DFT results

DFT (PBEsol) run on hydroxylated α-cristobalite SiO2(101) (single silanols, 4.9 OH/nm²), band of the Ta-O stretch of OH bonded to Hf and Ta (one mode per cell) at the reacting site after the step Ta-O-H* + HfCl4 → Ta-O-HfCl3* + HCl (earlier: TaCl5 binds at O-H and loses Cl as HCl, then H2O replaces the grafted group's Cl with OH, releasing HCl (four times)), 1.6 nm² cell (remark: the product may have lower forms) finished: mean length of the stretching bonds = 2.084 Å